{"compound": "bare C54-TiSi2(001)", "system": "butanal adsorbed, 1.57 nm² cell, gas at 10 Pa", "method": "transition-state theory on r2SCAN+rVV10", "remark": "not checked against measurements; the adsorbed molecule has a nearly broken bond; the slab has a lower form", "base-10 logarithm of the equilibrium fractional coverage of the intact adsorbate at 250 °C, without reactions": 0.0}
{"compound": "amorphous In-Ga-O with In:Ga = 3:1", "system": "In atom (with a share of the trapped electrons; neighbours O at 2.07, 2.15, 2.16 and 2.19 Å; nearest metal In at 2.87 Å; 2.19 Å from the defect) at an O vacancy (charge 0; the missing O was bonded to 4 In; nearest metals In at 1.8 Å, In at 2.2 Å, In at 2.3 Å, In at 2.4 Å and Ga at 3.6 Å)", "method": "r2SCAN", "remark": "such values missed their lab check, which had only other elements; a learned potential made the glass", "indium-115 quadrupolar coupling C_Q [MHz]": 236, "ηQ": 0.61}